At the r2SCAN level, a Ga atom (with a share of the trapped electrons; neighbours O at 1.86, 1.87 and 1.88 Å; nearest metal Zn at 2.54 Å; 1.76 Å from the defect) at an O vacancy (charge 0; the missing O was bonded to 2 Ga and 1 Zn; nearest metals Zn at 1.6 Å, Ga at 1.8 Å, Ga at 1.8 Å, Zn at 3.2 Å and In at 3.4 Å) in melt-quenched amorphous InGaZnO4 (quench rate 270 K/ps) (remark: not checked against measurements; a learned potential made the glass; with the core hole its sign may differ) shows a ΔE_B(Ga 1s, initial state) with respect to the pristine-film Ga average of 0.34 eV and an initial-state chemical shift of the Ga 1s XPS binding energy from the same atom's defect-free value of 0.49 eV.